Simulation summary

CaBa2F6 (Immm)
functional: r2SCAN
remark: doubtful
hole mass (harmonic mean over directions): 4.539 m_e

AlInCuLiSe4 (I-4)
functional: PBEsol+D3
volume: 23 Å³ per atom

Ag2NiY3 (P4/mmm)
functional: LDA
density of states within about 0.2 eV of the Fermi level: 0.735 states/eV per atom

beta-TiBr3 (P63/mcm), at 2 GPa
functional: r²SCAN+rVV10
calculated band gap: 0.0 eV

AlGa2NAs2 (Cm)
functional: PET-OMat-S (machine-learned potential)
volume: 19 Å³ per atom

Co2Zn2Ge (P-3m1)
functional: HISS
volume: 13 Å³ per atom

GaFrTe2 (P63/mmc)
functional: r²SCAN+SOC
volume: 35 Å³ per atom

ZnScMg2 (P4mm)
functional: PBEsol
resistivity times mean free path, ρλ (in the basal plane): 10.27 10⁻¹⁶ Ω m²
resistivity times mean free path, ρλ (along c): 13.45 10⁻¹⁶ Ω m²
Poisson's ratio (Hill average): 0.244
longitudinal speed of sound in a polycrystal: 5.311 km/s
transverse speed of sound in a polycrystal: 3.090 km/s
elastic Debye temperature: 375.6 K

In5Ga2As2Sb5 (R3m)
functional: HSE06
energy of formation: -0.2 eV per atom

Ti4MoWAl6 (C2/m), -0.8% uniaxial strain along [010]
functional: r2SCAN
lattice constant a: 8.077 Å
lattice constant b: 8.341 Å
lattice constant c: 5.904 Å
density: 5.625 g/cm³
mean distance to the nearest neighbour: 2.710 Å
shortest distance from W to its first shell of neighbours: 2.698 Å

MgNaAs (P-6m2)
functional: HSE06
calculated band gap: 0.4 eV

aluminum monotelluride (R-3m), +1.5% biaxial strain in the (0001) plane, other dimensions held
functional: r²SCAN+D3(BJ)
mean distance to the nearest neighbour: 2.617 Å
shortest distance from Al to its first shell of neighbours: 2.541 Å
longest distance from Al to its first shell of neighbours: 2.692 Å

CaRuIrAs2 (I-4m2)
functional: HSE06
remark: without LO-TO splitting
top optical phonon: 265 cm⁻¹

Zn3BeSe4 (P-43m)
functional: PBEsol
volume: 21 Å³ per atom

In4NP2Sb (P3m1)
functional: PBEsol
remark: without LO-TO splitting
top optical phonon: 506 cm⁻¹

Sn3Ge3Pb2 (R3m)
functional: SOGGA11
density of states within about 0.2 eV of the Fermi level: 0.141 states/eV per atom

InNaRb2I4 (P2/m), +1.5% biaxial strain in the (100) plane
functional: PBEsol
remark: without LO-TO splitting
top optical phonon: 113 cm⁻¹

Al2In3As3P2 (Cm)
functional: r2SCAN
mean electron mass: 0.10 electron masses

Zn2GeSiSb4 (I-42m)
functional: HSE06
calculated band gap: 0.0 eV

Sn3GeO8 (P-4m2), +2% biaxial strain in the (110) plane, other dimensions held
functional: PBEsol
energy relative to the unstrained cell: 10.50 meV/atom
mean in-plane stress, positive in tension: 6.232 GPa

AuSbSn (P4/nmm)
functional: r2SCAN
energy of formation: 0.1 eV per atom

Pt2Mo (Immm), -3% uniaxial strain along [010]
functional: HSEsol+SOC
density of states within about 0.2 eV of the Fermi level: 0.456 states/eV per atom
mean Fermi velocity: 6.189 10⁵ m/s
energy relative to the unstrained cell: 13.29 meV/atom
uniaxial stress, positive in tension: -9.412 GPa

AlGa5P4As2 (P3m1)
functional: PET-OMat-S (machine-learned potential)
energy of formation: -0.3 eV per atom

AuNi2Pt3 (P4/mmm)
functional: PBEsol
remark: without LO-TO splitting
top optical phonon: 248 cm⁻¹

HfSnO3 (Pm-3m)
functional: PBEsol
energy of formation: -2.4 eV per atom

LiCeGe (P63/mmc)
functional: rev-vdW-DF2
energy of formation: -0.5 eV per atom

KRbH2F4 (I422), at 2 GPa
functional: r²SCAN+D3(BJ)-ATM
static permittivity: 6

CsTlSe (P4/nmm)
functional: PET-OMAD-S (machine-learned potential)
energy of formation: -0.7 eV per atom

Ga4PAsSb2 (P-4m2)
functional: LDA
elastic constant C44: 47.13 GPa
Poisson's ratio (Hill average): 0.255
Vickers hardness (empirical estimate): 5.752 GPa
longitudinal speed of sound in a polycrystal: 4.638 km/s
transverse speed of sound in a polycrystal: 2.660 km/s
elastic Debye temperature: 304.0 K

ScAlN2 (R3m), +1% biaxial strain in the (0001) plane
functional: r2SCAN
remark: without LO-TO splitting
top optical phonon: 699 cm⁻¹

WMo3C4 (Cm)
functional: r2SCAN
volume: 11 Å³ per atom

magnesium metaphosphate (C2/m)
functional: r²SCAN+D3(BJ)
hole mass (harmonic mean over directions): 2.031 m_e